{"compound": "NaBiHf2O6", "space_group": "P4/mmm", "system": "at 20 GPa", "method": "TPSS", "calculated smallest valence-to-conduction band gap at the same k-point [eV]": 2.932}
{"compound": "wurtzite lithium fluoride", "space_group": "P6_3mc, No. 186", "method": "GW (G0W0 from PBEsol)", "calculated smallest valence-to-conduction band gap at the same k-point [eV]": 12.04, "observed": "LiF (Fm-3m): band gap 14.2 eV (bulk)"}